Simulation summary

At the HSE06 level, Be1 Cu1 Se2 (I-42d, tetragonal) shows a calculated band gap of 0.00 eV.
At the rVV10 level, Nb5 Pd1 (Cmmm, orthorhombic) shows a calculated band gap of 0.00 eV.
According to HSE06, Al1 Nb3 Ru6 Ti2 (Immm, orthorhombic) has a calculated band gap of 0.00 eV.
At the B3PW91 level, delafossite CuInO2 (R-3m) (+2.25% shear strain between [0001] and [11-20]) shows a calculated band gap of 2.08 eV.
According to r2SCAN, In3 Mn1 Sr1 (Pm-3m, cubic) (+2% uniaxial deformation along [001]) has a calculated band gap of 0.00 eV.
According to PBEsol, Ca1 Cl6 Ti1 (R-3, rhombohedral) has a calculated band gap of 2.08 eV.
At the HSE06 level, Nb1 O14 Sb3 Sr4 (Cm, monoclinic) (+2% equibiaxial strain in (001), other strain components zero) shows a calculated band gap of 2.01 eV.
At the HSE06+D3 level, ordered HfSe1.25S0.75 (Pm, monoclinic) (ordered, space group Pm, 54% unlike pairs) shows a calculated band gap of 1.09 eV.
According to optB86b-vdW, Cl (Pbca, orthorhombic) (at 2 GPa) has a calculated band gap of 2.18 eV.
At the HSEsol level, Ga3 Ir1 Zr2 (R-3m, rhombohedral) shows a calculated band gap of 0.00 eV.
According to HSE06, Bi2 Ca5 O2 (P4/mmm, tetragonal) (+3.6% (001) biaxial strain) has a calculated band gap of 1.59 eV.
At the HSE06 level, Be2 Hg1 Se3 Te1 Zn1 (Cm, monoclinic) (+0.8% (001) biaxial strain) shows a calculated band gap of 1.47 eV.
At the r2SCAN level, La1 Mn3 O4 (Pm-3n, cubic) shows a calculated band gap of 0.00 eV.
According to AM05, Cr8Ir (I4/mmm) has a calculated band gap of 0.00 eV.
At the PBEsol+DMFT level, beta-NiC2O4 shows a calculated band gap of 3.38 eV.
According to r2SCAN+D4, Bi2 Sb1 Te3 (P-3m1, trigonal) has a calculated band gap of 0.00 eV.
At the r2SCAN level, K1 O2 Yb1 (R-3m, rhombohedral) (in the unit cell of RbYbO2) (remark: 4f levels left out) shows a calculated band gap of 4.16 eV.
At the HSE06 level, Cr1 O6 Sr2 Ta1 (Fm-3m, cubic) (AFM stacking of FM (111) layers) shows a calculated band gap of 4.38 eV.
At the r2SCAN+D4 level, AuCuS (Cmcm) (remark: doubtful: the gap is so narrow that the bands may be crossed or inverted) shows a calculated band gap of 0.10 eV.
According to LDA, Hg1 Pd5 (C2/m, monoclinic) has a calculated band gap of 0.00 eV.
According to r2SCAN+D3(BJ), Ca1 Mg1 O10 Ti4 (Amm2, orthorhombic) has a calculated band gap of 3.18 eV.
According to HSE06, Bi1 Ga1 Nb2 Rh2 (I-42d, tetragonal) has a calculated band gap of 1.06 eV.
According to r2SCAN-L, Co4 Cu3 Si1 (I4/mmm, tetragonal) (remark: doubtful: it relaxed to a cell whose proportions differ from the given one's by over 8%) has a calculated band gap of 0.00 eV.
According to HSE06, Al1 S1 Sb1 Zn1 (R3m, rhombohedral) (in the unit cell of CdAlSbS) has a calculated band gap of 0.57 eV.
According to PBEsol, Ag1 Ru7 (Fm-3m, cubic) (in the unit cell of AgAl7) has a calculated band gap of 0.00 eV.
According to PBEsol, BaBiO3 (Pm-3m) (at 4.5 GPa) has a calculated band gap of 0.00 eV.
At the SCAN+rVV10 level, Au5 Mn2 (C2/m, monoclinic) (non-spin-polarized) shows a calculated band gap of 0.00 eV.
At the LDA level, Hg1 Se1 (P3_221, trigonal) (+1.6% uniaxial deformation along [1-100]) shows a calculated band gap of 1.20 eV. Measurements on unstrained Hg1 Se1 (F-43m) find a band gap of 0.0 eV (zero-gap material).
According to HSE06, Pd2 Se3 (R-3m, rhombohedral) (at 1 GPa) has a calculated band gap of 0.00 eV.
At the HSE06 level, Bi2 In1 Sb1 Te6 (Pm, monoclinic) shows a calculated band gap of 0.40 eV.
At the B3LYP level, Mg2 S2 Se3 Zn3 (Imm2, orthorhombic) shows a calculated band gap of 3.13 eV.
At the mBJ level, Ge1 O2 S2 Sr2 (C2/m, monoclinic) shows a calculated band gap of 3.38 eV.